DFT results

| Crystal | Symmetry | Theory | Result |
|---|---|---|---|
| CsTiCl3 | P63/mmc | r2SCAN+U+rVV10 | current spin polarization along the optimal direction 0.0 %; maximal altermagnetic spin-splitting energy 0.00 eV; mean altermagnetic band splitting 0.000 eV |
| VFeCl2F4 | P4_2nm | r2SCAN+U | current spin polarization along the optimal direction 0.0 %; maximal altermagnetic spin-splitting energy 0.00 eV; mean altermagnetic band splitting 0.000 eV; energy gain of the most stable altermagnetic configuration over the lowest non-altermagnetic one -9.3 meV per magnetic atom |
| MnOsN2 | Pc | r²SCAN | current spin polarization along the optimal direction 0.0 %; maximal altermagnetic spin-splitting energy 0.00 eV; mean altermagnetic band splitting 0.000 eV; energy gain of the most stable altermagnetic configuration over the lowest non-altermagnetic one -12.3 meV per magnetic atom |
| AlFeTi | Ama2 | r²SCAN | current spin polarization along the optimal direction 0.0 %; maximal altermagnetic spin-splitting energy 0.00 eV; mean altermagnetic band splitting 0.000 eV; energy gain of the most stable altermagnetic configuration over the lowest non-altermagnetic one -22.3 meV per magnetic atom |
| VTiBr6 | C2 | r2SCAN+U+rVV10 | current spin polarization along the optimal direction 0.0 %; maximal altermagnetic spin-splitting energy 0.00 eV; mean altermagnetic band splitting 0.000 eV; energy gain of the most stable altermagnetic configuration over the lowest non-altermagnetic one -1.2 meV per magnetic atom |
| RuMnO4 | I4_1md | r2SCAN+U | current spin polarization along the optimal direction 32 %; maximal altermagnetic spin-splitting energy 0.58 eV; mean altermagnetic band splitting 0.147 eV; energy gain of the most stable altermagnetic configuration over the lowest non-altermagnetic one 1.4 meV per magnetic atom |
| NiVO5As | C2/c | r2SCAN+U | current spin polarization along the optimal direction 0.0 %; maximal altermagnetic spin-splitting energy 0.00 eV; mean altermagnetic band splitting 0.000 eV; energy gain of the most stable altermagnetic configuration over the lowest non-altermagnetic one -10.9 meV per magnetic atom |
| MnCoF6 | P2/c | r2SCAN+U | current spin polarization along the optimal direction 0.0 %; maximal altermagnetic spin-splitting energy 0.00 eV; mean altermagnetic band splitting 0.000 eV; energy gain of the most stable altermagnetic configuration over the lowest non-altermagnetic one -8.2 meV per magnetic atom |
| Ti2Br3F3 | Amm2 | r2SCAN+rVV10 | current spin polarization along the optimal direction 0.0 %; maximal altermagnetic spin-splitting energy 0.00 eV; mean altermagnetic band splitting 0.000 eV; energy gain of the most stable altermagnetic configuration over the lowest non-altermagnetic one -14.3 meV per magnetic atom |
| Sr2CoTcO6 | P-1 | r2SCAN+U | current spin polarization along the optimal direction 0.0 %; maximal altermagnetic spin-splitting energy 0.00 eV; mean altermagnetic band splitting 0.000 eV |
| NiMn2B2O6 | Pnn2 | r2SCAN+U | current spin polarization along the optimal direction 0.0 %; maximal altermagnetic spin-splitting energy 0.00 eV; mean altermagnetic band splitting 0.000 eV; energy gain of the most stable altermagnetic configuration over the lowest non-altermagnetic one -6.1 meV per magnetic atom |
| FePdF6 | C2/m | r2SCAN+U | current spin polarization along the optimal direction 0.0 %; maximal altermagnetic spin-splitting energy 0.00 eV; mean altermagnetic band splitting 0.000 eV |
| KCoTaCl7 | P42/mmc | r2SCAN+rVV10 | current spin polarization along the optimal direction 0.0 %; maximal altermagnetic spin-splitting energy 0.00 eV; mean altermagnetic band splitting 0.000 eV; energy gain of the most stable altermagnetic configuration over the lowest non-altermagnetic one 0.0 meV per magnetic atom |
| MoP2O7 | P2_1 | r2SCAN+U | current spin polarization along the optimal direction 0.0 %; maximal altermagnetic spin-splitting energy 0.00 eV; mean altermagnetic band splitting 0.000 eV; energy gain of the most stable altermagnetic configuration over the lowest non-altermagnetic one -2.3 meV per magnetic atom |
| V2SrH6 | Fd-3m | r²SCAN | current spin polarization along the optimal direction 0.0 %; maximal altermagnetic spin-splitting energy 0.00 eV; mean altermagnetic band splitting 0.000 eV; energy gain of the most stable altermagnetic configuration over the lowest non-altermagnetic one 0.0 meV per magnetic atom |
| RuOF | Pmn2_1 | r²SCAN | current spin polarization along the optimal direction 0.0 %; maximal altermagnetic spin-splitting energy 0.00 eV; mean altermagnetic band splitting 0.000 eV; energy gain of the most stable altermagnetic configuration over the lowest non-altermagnetic one -4.3 meV per magnetic atom |